1. Cs4Au2HCl in P2/m, neutral Cl interstitial, 32-atom cell: DFT (PBEsol) calculated widest gap near the Fermi level 0.921 eV, calculated gap between filled and empty levels 0.000 eV